| compound | space group | theory | high-frequency dielectric constant ε∞ (r2SCAN) |
|---|---|---|---|
| CdZn2BeTe4 | P-4m2, No. 115 | r²SCAN | 7.55 |
| Nb(BO3)(TeO3) | P3 | r²SCAN | 4.77 |
| GeS2 | I-42d, No. 122 | r²SCAN | 5.32 |
| Li2ThWN4 | Pc | r²SCAN | 5.80 |
| Pb2GeS4 | P21, No. 4 | r²SCAN | 7.77 |
| LiSi2As3 | Cmc21, No. 36 | r²SCAN | 9.89 |
| ScGaO3 | I-4m2, No. 119 | r²SCAN | 4.05 |
| GaSbSeS2 | Cmc21, No. 36 | r²SCAN | 8.11 |